DFT results

At the RPBE level, a single Mn adatom on TiN(111) with 1 ML of O occupying the sites of the next N layer (remark: the same calculation in r2SCAN+rVV10 missed its lab check on barriers; an idealized termination) shows an adatom migration barrier for hopping in the most favorable direction of 0.405 eV.